Calculated properties

According to RPBE on rescaled r²SCAN geometries, (110) cleavage through a layer of substitutional Si on Ru sites in RuAl (No. 221) (1.99 Si/nm² (1 per 4 in-plane primitive cells), charge-neutral cell, cleaved between planes 2.11 Å apart, Ru and Al in the outermost layer of both faces) (remark: not checked against measurements; may be of another magnetic state) has a relaxed ΔW_sep per Si atom (bulk-to-surface E_seg, negative if embrittling) of -1.31 eV, a relaxed (W_sep − W_sep,pure)/W_sep,pure of -9.9 % and an energy per unit cross-sectional area to cleave into two relaxed surfaces of 3.71 J/m².